Calculated properties

Formula  Space group  Theory  Magnetization M [Bohr magnetons per atom]
Re4Tc  Cmcm, orthorhombic  r²SCAN  0.00
CsRb2Cl3  P-3m1, trigonal  r²SCAN  0.00
CsK2Au2  I4/mmm, tetragonal  GGA-PBEsol  0.00
PdPt4Cd4  I4/mmm, tetragonal  r²SCAN  0.00
K4HI3  R3m  r²SCAN  0.00
YRh2Zn3  Pmma, orthorhombic  GGA-PBEsol  0.00
SrYPt  Pnma, orthorhombic  r²SCAN  0.00
Cu3In7Sn2S16  Pmm2, orthorhombic  r²SCAN  0.00
RhCuH  P4/mmm, tetragonal  r²SCAN  0.00
KCuZrSe3  Cmcm  HSE  0.00
Ba2RuH6  Fm-3m, cubic  r²SCAN  0.00
ordered Rb0.5Na0.5NbO3  Pm, monoclinic  r²SCAN  0.00